Computed values

Within r2SCAN+rVV10, SnSSe (S-Sn-Se upward) on PtSe2, AbC CaB stacked heterobilayer (atomic planes listed from the bottom, A/B/C for anions, layers strained to share one in-plane unit cell) (remark: not checked against measurements) is found to have a relative energy with respect to AbC AbC stacking of 90.90 meV per unit cell, a perpendicular distance between facing atomic planes of neighbouring layers of 3.806 Å and a change in electrostatic potential from the bottom vacuum to the top vacuum of 354.7 mV.

SnSSe (S-Sn-Se upward) on HfSe2, AbC CaB stacked heterobilayer (atomic planes listed from the bottom, A/B/C for anions, layers strained to share one in-plane unit cell) was studied in rev-vdW-DF2 (remark: not checked against measurements; sensitive to the choice of valence shells), where its relative energy with respect to AbC AbC stacking equals 92.58 meV per unit cell and its perpendicular distance between facing atomic planes of neighbouring layers equals 3.639 Å.

a parallel bilayer of CdI2-type ZnCl2 on PtS2 midway between AbC AbC and AbC BcA stacking (atomic planes listed from the bottom, A/B/C for anions, layers strained to share one in-plane unit cell) was studied in HSE06-D3(BJ) on r2SCAN+rVV10 geometries (remark: not checked against measurements; sensitive to the layer spacing, which this method didn't relax), where its relative energy with respect to AbC AbC stacking equals 17.97 meV per unit cell.

a parallel bilayer of CaI2 in AbC CaB stacking (sites lettered from the bottom, anions in capitals) was studied in optB86b-vdW (remark: not checked against measurements; sensitive to the choice of valence shells), where its relative energy with respect to AbC AbC stacking equals 79.66 meV per unit cell and its perpendicular distance between facing atomic planes of neighbouring layers equals 4.143 Å.